Calculated properties

Ni₂Mn₂Cr₂O₉ (space group P-3c1) was studied in r2SCAN+U, where its density equals 5.53 g/cm^3 and its E_hull (compound itself excluded from the hull) equals 35 meV/atom. Within Boltzmann equation in PET-MAD, on a structure that the potential relaxed and DFT didn't, AgZnSbSe₄ (space group I-4) (temperature: 300) is found to have a relative weight of the Wigner coherence term in κ_lat at room temperature (BTE with an ML interatomic potential) of 4.88 %, a relative weight of the four-phonon channel in the scattering of phonons that carry heat, from MLIP-based Boltzmann transport at room temperature of 20.5 %, a phonon mean free path at which the normalized cumulative κ_L reaches 0.5 (BTE with an MLFF, T = 300 K) of 46.2 nm, an a-axis lattice thermal conductivity at room temperature (BTE, machine-learned potential) of 1.31 W m-1 K-1, a lattice thermal conductivity along the b axis at room temperature from the Boltzmann transport equation with a machine-learning potential of 1.31 W m-1 K-1 and a lattice thermal conductivity κ_L in the c direction at room temperature from the phonon BTE with a machine learning interatomic potential of 1.55 W m-1 K-1. Within r²SCAN, FePd₂Cu (space group P4/mmm) is found to have a calculated electronic band gap of 0.0 eV. Within r2SCAN with independent particles and HSE06's gap, where absorption reaches 1 per μm, ZnSnO₂ (space group P2₁/c) (remark: by direct transitions alone, 0.05 eV above the indirect gap) is found to have an optical absorption edge taken at α = 1 μm⁻¹ of 3.32 eV.